According to r2SCAN on r2SCAN+rVV10 geometries, a surface O atom (bonded to H and 3 In; 0.1 Å above the adsorbate-free surface's top heavy atom) beside reacted HCOOH (split into CHO2 (on In) and H (on O)) on bare (111) slab of bixbyite-phase In2O3 (coverage 0.56 per nm²) (remark: other products may be lower) has a Bader charge of O (ground state) of -1.32 e and a Bader charge of O (with the core hole, counting its charge) of -0.85 e.
According to r2SCAN on r2SCAN+rVV10 geometries, an O atom (bonded to O, and to As of the surface) of intact adsorbed O2 on clean GaAs(110) (coverage 0.74 per nm²) (remark: a bond of the surface opens; less sure, as electrons probably drifted into a level that the hole pulls down) has a Bader charge of O (with the core hole, counting its charge) of -0.40 e and an adsorbate's gain of Bader electrons with the core hole (which overstates the charge transfer) of 0.69.